Simulation summary

DFT (r2SCAN) run on Nb4CNO2 (space group R-3m, no. 166), 1 + 1 superlattice (remark: doubtful: it includes the strain energy of another functional's geometry) finished: ΔEf = -1.4 eV atom⁻¹
DFT (PBE) run on CoNiSi2Ge2 (space group P4mm, no. 99), 1 + 1 superlattice finished: ΔEf = -0.3 eV atom⁻¹
RPBE+D3 run on 2H-CuInO2 (space group P63/mmc) (remark: doubtful: it includes the strain energy of another functional's geometry) finished: ΔEf = -1.1 eV atom⁻¹
DFT (LDA) run on BaAgBi (space group P63/mmc, no. 194) finished: calculated electronic band gap = 0.0 eV